formula  space group  theory  result
Ba4Cu3Zn  Pmm2  r²SCAN  intensity reflection coefficient at 450 nm 45 %; intensity reflection coefficient at 550 nm 59 %; intensity reflection coefficient at 633 nm 62 %; intensity reflection coefficient at 650 nm 62 %
Co9CeGe4  I4/mcm, tetragonal  r²SCAN  magnetic moment 1.0 Bohr magnetons per atom